formula, symmetry, case, functional, remark, net magnetic moment μ [Bohr magnetons per atom]
CrRuIrGa, "F-43m, #216", -, PBEsol, not the ground state, 0.51
UGeTe, I4/mmm, -, LDA, -, 0.57
(110) Fe5Co4Ni surface, "P4/m, #83", slab thickness = 8.8 Å, HSEsol, -, 2.47
(110) Ni2Ge3O8 surface, "C2/m, #12", slab thickness = 9.8 Å, HSE03, -, 0.31
(001) protactinium tetrachloride surface, "I41/amd, #141", slab thickness = 7.5 Å, r2SCAN, -, 0.20
Hf2V2S4TeSe3, -, sheet, PBEsol, -, 0.18
Sr2Ir, -, "(110) film, about 8 Å thick, with Co for the outermost Ir", PBEsol+SOC, -, 0.26
MnRh5In4, P4/mmm, -, HSE03, -, 0.49
FePd3Cu, "Cmcm, #63", -, LDA, -, 0.79
MoO2, Fm-3m, "(110) surface, 8.7 Å film", TASK, -, 0.67
VTeI, "P21/m, #11", "free-standing 2D crystal, 2L", PBEsol+SOC, -, 0.67
Mn2CrCGe, I4/mcm, "(100) surface, 7.8 Å film", PBEsol, -, 0.99
(11-20) CoAgCu2 surface, "R3m, #160", slab thickness = 5.2 Å, r2SCAN, -, 0.49
Mn2Fe3Al4, P-3m1, "(10-10) surface, 14.1 Å film", PBEsol, -, 0.91
KFeMo2O8, P-3m1, "(10-10) surface, 9.8 Å film", HSE06, doubtful: two programs disagree under PBEsol, 0.42
Ti2VSn, -, "(110) thin film, roughly 12 angstroms thick, using the ordered phase's crystallographic axes, outermost tin atoms replaced by lead", r2SCAN, "doubtful: the cells may be in different spin or electronic states, so their differences needn't come from the stated change", 0.40
(110) Fe2Al surface, "I41/amd, #141", slab thickness = 5.0 Å, PBEsol, -, 1.52
Ir4Co6AgRh, Fmm2, -, GAM, -, 1.07
(110) TiMnRhCo surface, "F-43m, #216", slab thickness = 8.4 Å, BEEF-vdW, doubtful, 1.06
(110) MgNiN surface, "P4/mmm, #123", slab thickness = 11.0 Å, r2SCAN, -, 0.27
(0001) D019 Ni3In surface, -, slab thickness = 10.4 Å, LDA, -, 0.16
Pt4Ni4Ga, "I4/mmm, #139", -, r2SCAN, -, 0.40
L12 Fe3Ni, Pm-3m, "(111) surface, 6.0 Å film", PBEsol, -, 2.13
NiAu, -, "(001) thin film, roughly 14 Å in thickness, outermost Au sites occupied by Cu", PBEsol, -, 0.20
Ru2CoCuAl4, -, "(110) thin film, ca. 8 Å thick", PBEsol, -, 0.00
La2PuB6C3, "R-3m, #166", -, r2SCAN, not the ground state, 0.39
KGdPdO3, C2/m, "(100) surface, 18.8 Å film", HSE06, -, 1.17
(11-20) Co4Cu3 surface, "R-3m, #166", slab thickness = 4.9 Å, PBEsol, -, 0.99
MnPdTe4, -, "(010) thin film, approximately 8 Å in thickness, {11-20}-oriented in the parent hexagonal frame, iron in place of the outermost manganese", HSE12s, -, 0.53
MnIr3, "P63/mmc, #194", -, WC, not the ground state, 0.44
Sc3FeC4, Immm, "(010) surface, 10.8 Å film", r2SCAN, doubtful, 0.21
ordered Ta0.25Nb0.75Co2Al, "Pm-3m, #221", -, LAK, -, 0.50